{"compound": "Sc3Sn", "space_group": "P6_3/mmc", "method": "r2SCAN+rVV10", "N(E) within ~0.2 eV of EF [states/eV per atom]": 1.640}
{"compound": "CO2", "space_group": "R-3c", "method": "LDA", "softest optical mode frequency at q = 0 (negative if unstable) [cm^-1]": -47.09}